AM05 gives Sc<sub>4</sub>SiGeTe<sub>2</sub> (P2/m, monoclinic) a ΔE<sub>f</sub> of -1.02 eV atom⁻¹.

r2SCAN meta-GGA predicts that Ag<sub>4</sub>InGa intermetallic (Cmcm, orthorhombic) (-1.5% biaxial (100) strain at constant perpendicular cell length) has a mean NN distance of 2.758 Å, a minimum first-shell distance around Ga of 2.624 Å and a maximum first-shell bond length around gallium of 2.897 Å.